Computed values

With MACE-MPA-0 (machine-learned potential), we obtain for rhombohedral CaPbSe$_{2}$ in R-3m an atomic volume of 28.5 Å3/atom.